DFT results

cubic CsO4Cl [F-43m], -1% axial strain in the [110] direction; HSE06@PBE; calculated band gap 7.21 eV
MgZn5Se6 [Cm]; HSE06@PBE; calculated band gap 2.28 eV
ordered Ta0.8Nb0.2C [R-3m], +2% equibiaxial strain in (0001); DFT (LDA); calculated band gap 0.00 eV
WSeTe, 2D form; DFT-PBE; calculated band gap 1.35 eV
Ca2ScTaO6 [P4/mmm]; DFT-HSE06; calculated band gap 3.54 eV
IrMoO4, sheet; DFT-PBE; calculated band gap 0.00 eV
AlMoN2 [P-3m1], at 1.5 GPa; DFT-PBE; calculated band gap 0.00 eV
MnPd [R-3m]; WC (remark: not the ground state); calculated band gap 0.00 eV; vs expt.: MnPd (P4/mmm): band gap = 0 eV (metallic, no gap)
Ga3PAs2 [Pmm2], +1% equibiaxial strain in (100); HSE06@PBE; calculated band gap 1.54 eV
Ga2AlBN4 [P3m1], under 8 GPa pressure; GW (G0W0@PBE); calculated band gap 4.71 eV
YSeH [P-6m2], +1.5% equibiaxial strain in (0001); PBE0@PBE; calculated band gap 2.75 eV
Ag12Sn3Sb [Pmm2], +1.5% axial strain in the [100] direction; DFT-PBEsol; calculated band gap 0.00 eV